{"formula": "gaseous Sc(HCOO)Cl2", "xc": "ωB97X-D3(BJ)", "dipole moment [D]": 3.29}
{"formula": "amorphous ternary oxide containing indium and zinc in a mole ratio of 1 to 3", "case": "In atom (neighbours O at 2.06, 2.10, 2.12, 2.21 and 2.27 Å; nearest metal Zn at 3.09 Å; 4.78 Å from the defect) at an O vacancy (charge +1; the missing O was bonded to 1 In and 3 Zn; nearest metals In at 1.9 Å, Zn at 2.2 Å, Zn at 2.5 Å, Zn at 2.5 Å and In at 3.3 Å)", "xc": "DFT (r2SCAN)", "remark": "not checked against measurements; a learned potential made the glass; it may ionize in a larger cell; this method's Ga and In couplings were 30 to 70% too small in two measured radicals; the isotropic part lacks core polarization; this form is never the stable one in HSE06", "¹¹⁵In Fermi contact hyperfine coupling [MHz]": 209, "principal hyperfine parameter A_ii of ¹¹⁵In (smallest in magnitude) [MHz]": 207, "A_mid(¹¹⁵In) (hyperfine principal value of intermediate magnitude) [MHz]": 208, "¹¹⁵In HFCC (largest-magnitude principal component) [MHz]": 213}
{"formula": "MoCl5 adsorbed on Ru(0001), with a full layer of H in fcc hollows", "case": "coverage 0.99 per nm², intact", "xc": "vdW-DF2", "remark": "not checked against measurements", "E_ad (negative values indicate attraction to the surface) [eV]": -0.67}
{"formula": "the gas-phase reaction TaO(NMe2)3 → Ta(O)H(NMe2)2 + MeN=CH2", "xc": "transition-state theory on CCSD(T)//PBE0-D3(BJ)", "remark": "not checked against measurements", "log10 of the first-order rate coefficient at the high-pressure limit, in s⁻¹, at 200 °C": -8.4, "log10 of the first-order rate coefficient at the high-pressure limit, in s⁻¹, at 300 °C": -4.6, "log10 of the first-order rate coefficient at the high-pressure limit, in s⁻¹, at 400 °C": -1.9}
{"formula": "Ruddlesden-Popper-type Ba3Hf2O7", "case": "(001) film at +2% biaxial strain, space group Cmcm, the ideal Ruddlesden-Popper cell's axes a ≤ b, single domain at 0 K and fixed strain", "xc": "DFT (LDA)", "remark": "not checked against measurements; functionals give different space groups", "average static dielectric constant": 51.5, "through-thickness static relative permittivity": 19.8, "zero-frequency relative permittivity along a": 67.4, "static permittivity in the b direction": 67.4, "static permittivity ε_c": 19.8}
{"formula": "OH-terminated α-quartz SiO2(0001) (9.7 geminal OH per nm²) after uptake of 4.2 HCl per nm²", "case": "A = 1.44 nm² per surface cell", "xc": "r2SCAN+rVV10", "average Bader charge on added H atoms coordinated to 1 O [e]": 0.66, "d(H-O), mean for added H bonded to 1 O [Å]": 1.032}
{"formula": "bond cleavage step SiI3N(C(CH3)(NCH3))(CH3)* → SiI2N(C(CH3)(NCH3))(CH3)* + I* on the Si termination of IrSi(011) in the b < a < c setting", "xc": "RPBE//rev-vdW-DF2", "remark": "not checked against measurements; a lower, chelated state may have been missed", "reaction energy for separately adsorbed reactants and products [eV]": -2.18}
{"formula": "F-terminated α-Al2O3(0001) (10.2 F/nm²)", "case": "ligand transfer F* + SiCl4 → Cl* + SiFCl3, which hands Cl to a top Al atom (originally bonded to 2 O and 2 F), A = 1.37 nm² per surface cell", "xc": "transition-state theory on HSE06-D3(BJ)//r2SCAN+rVV10", "remark": "r2SCAN+rVV10 missed its lab check on barriers; the starting site has a lower form", "log10 of the rate per empty site in s⁻¹ for gas-phase reactant at 1 Torr crossing the barrier at 150 °C": -0.8, "log10 of the rate per empty site in s⁻¹ for gas-phase reactant at 1 Torr crossing the barrier at 250 °C": -0.4, "log10 of the rate per empty site in s⁻¹ for gas-phase reactant at 1 Torr crossing the barrier at 350 °C": -0.2, "log10(k/s⁻¹) from the adsorbed state at 150 °C": 6.1, "log10(k/s⁻¹) from the adsorbed state at 250 °C": 7.2, "log10(k/s⁻¹) from the adsorbed state at 350 °C": 7.9}
{"formula": "the gas-phase ion-pair formation e⁻ + MoCpH(CO)3 → MoCpH(CO)2⁻ + CO⁺ + e⁻", "xc": "PBE0-D3(BJ)//ωB97X-D3(BJ)", "remark": "not checked against measurements", "thermochemical threshold E_th(0 K) [eV]": 14.51}
{"formula": "Ge-doped 3C-SiC (F-43m) with 3.7% of the Si sites substituted (1.8×10²¹ cm⁻³)", "case": "ordered array of charge-neutral dopants, undoped r2SCAN cell parameters, dopant point group -43m", "xc": "DFT (r2SCAN)", "remark": "not checked against measurements", "⟨d_NN⟩ around Ge [Å]": 1.953, "Ge displacement from the substitutional site [Å]": 0.00, "average first-shell distance around the replaced atom in the undoped lattice [Å]": 1.887}
{"formula": "bare W(110) surface", "case": "C atom (bonded to H and 2 C, and to W of the surface) of intact adsorbed acetylacetone (enol), coverage 0.88 × 10¹⁴ cm⁻²", "xc": "r2SCAN+rVV10", "length of the C–H bond [Å]": 1.08, "minimum bond distance r_min(C–C) [Å]": 1.44, "maximum bond distance r_max(C–C) [Å]": 1.47, "C–W bond length to the surface [Å]": 2.20, "Δz above the uppermost heavy atom of the adsorbate-free surface [Å]": 2.3}
{"formula": "elementary step cyclo[C(CH2CH3)CH2CH2CHCHCH]* → cyclo[C(CH2CH3)CH2CHCHCHCH]* + H* on the Mo(110) surface", "xc": "RPBE//rev-vdW-DF2", "remark": "not checked against measurements", "reaction energy for separately adsorbed reactants and products [eV]": -0.50}